LaPd3Ga4 intermetallic (space group P4/mmm, no. 123) by r2SCAN → mean La Bader volume 22.4 Å^3, mean Pd Bader volume 21.7 Å^3, mean Ga Bader volume 15.9 Å^3
Ag3RuI2Cl6 (space group C2/m, no. 12) by r2SCAN+rVV10 → mean Ag Bader volume 19.6 Å^3, mean Ru Bader volume 12.6 Å^3, mean I Bader volume 38.0 Å^3, mean Cl Bader volume 25.5 Å^3
ScNi6Cu6 intermetallic (space group Immm, no. 71) by r2SCAN → mean Sc Bader volume 10.8 Å^3, mean Ni Bader volume 11.9 Å^3, mean Cu Bader volume 12.1 Å^3
calcium silver protactinium sulfide (Ca2AgPaS5) (space group Cmc21, no. 36) by r2SCAN+rVV10 → mean Ag Bader volume 21.6 Å^3, mean Ca Bader volume 13.9 Å^3, mean Pa Bader volume 18.8 Å^3, mean S Bader volume 31.3 Å^3
strontium tungsten nitride (Sr2WN3) (space group P-1, no. 2) by r2SCAN → mean Sr Bader volume 18.0 Å^3, mean W Bader volume 13.9 Å^3, mean N Bader volume 17.9 Å^3
zirconium nickel silicide (Zr2Ni3Si4) (space group Cmce, no. 64) by r2SCAN → mean Zr Bader volume 13.3 Å^3, mean Ni Bader volume 12.8 Å^3, mean Si Bader volume 14.1 Å^3
CoNi intermetallic (space group Pnma, no. 62) by r2SCAN → mean Co Bader volume 10.4 Å^3, mean Ni Bader volume 10.8 Å^3
NbAgAu2 intermetallic (space group P4/mmm, no. 123) by r2SCAN → mean Nb Bader volume 14.2 Å^3, mean Ag Bader volume 16.2 Å^3, mean Au Bader volume 19.5 Å^3
MgZrNiZn intermetallic (space group F-43m, no. 216) by r2SCAN → mean Mg Bader volume 5.6 Å^3, mean Zr Bader volume 15.6 Å^3, mean Ni Bader volume 22.2 Å^3, mean Zn Bader volume 20.8 Å^3
lanthanum sesquioxide (space group R-3c, no. 167) by r2SCAN → mean La Bader volume 19.7 Å^3, mean O Bader volume 16.2 Å^3
Sr2PdZn2 intermetallic (space group Amm2, no. 38) by r2SCAN → mean Sr Bader volume 21.0 Å^3, mean Pd Bader volume 29.4 Å^3, mean Zn Bader volume 29.1 Å^3
lithium vanadium oxide (Li2V6O13) (space group C2/m, no. 12) by r2SCAN+U → mean Li Bader volume 3.7 Å^3, mean V Bader volume 7.3 Å^3, mean O Bader volume 14.0 Å^3